| compound | space group | system | theory | remark | result | observed |
|---|---|---|---|---|---|---|
| SnCs2Br2I4 | I4/mmm | Cl substitutional on Br, on 1 of 8 sublattice sites | DFT-LDA | - | ΔE_sub -0.1 eV | - |
| Nb5Ge3 | Fmmm | neutral Ge vacancy defect (10-fold site), 32-atom simulation cell | DFT-LDA | - | mean radial shift ⟨Δr⟩ of the defect's first neighbours (negative if inward) -0.034 angstrom; largest atomic shift in the host crystal 0.069 angstrom | - |
| LaYNb2O8 | P2 | - | r2SCAN meta-GGA | - | volume 13 Å3/atom | - |
| Janus PtSSe | P3m1 | sheet, 4 layers | rev-vdW-DF2 | doubtful | IP 5.9 eV | - |
| ZnMgO2 | R-3m | (0001) biaxial strain ε = -1.6% (a {111} plane of the underlying cubic structure) | DFT (PBE) | - | unit-cell parameter a 2.993 angstrom; lattice parameter c 14.95 angstrom | - |
| WC-type niobium mononitride | - | (11-20) facet, 8.8 Å thick film | SevenNet-0 (machine-learned potential) | - | γ_surf 2.1 J/m² | - |
| BaMg2 | P63/mmc | - | AM05 | doubtful: it includes the strain energy of another functional's geometry | ΔH_f -0.1 eV per atom | formation enthalpy -0.022 eV/atom (MgZn2 type (C14), 298 K) |
| Ni2FeMn | P4/mmm | (110) facet, 3.7 Å thick film | DFT (PBEsol) | - | work function Φ 4.3 eV | - |
| TaLu2AsO8 | Cm | - | revPBE | - | volume 13 Å3/atom | - |
| β-silicon carbide | - | (110) facet, 12.3 Å thick hydrogen-passivated film | DFT (PBE) | doubtful: it includes the strain energy of another functional's geometry | excess energy per unit surface area vs. the bulk and free H2 molecules -0.073 J/m² | - |
| VWS4 | P-6m2 | neutral S vacancy defect (next to 3 W), pure-element reservoirs, 24-atom supercell | DFT-LDA | doubtful: it includes the strain energy of another functional's geometry | ΔE_f 3.9 eV | - |
| Y9Sc2InN12 | C2/m | neutral Sc-on-Y antisite (site 3 of 4), 24-atom cell | DFT (PBE) | - | mean radial shift ⟨Δr⟩ of the defect's first neighbours (negative if inward) -0.060 angstrom; largest atomic shift in the host crystal 0.062 angstrom | - |